Computed values

At the PET-OMat-S (machine-learned potential) level, Au3Ge in Pm-3m shows a total energy with respect to the Pmmn structure of 51.68 meV atom⁻¹.
According to PBEsol, NpAu2Ge2 in I4/mmm (+0.75% uniaxial strain along [100]) (remark: not the ground state) has a volume of 19.4 Å³/atom.
According to PBEsol, TiNiAl in P63/mmc (on the lattice of TiPdAl) has a bulk modulus K of 93 GPa.
According to rev-vdW-DF2, 3R-niobium(IV) sulfide in R3m (+2% uniaxial deformation along [11-20]) has a ⟨vF⟩ of 2.244 10⁵ m/s, a strain energy Es of 3.335 meV atom⁻¹ and a longitudinal stress in uniaxial tension (+) or compression (−) of 2.865 GPa.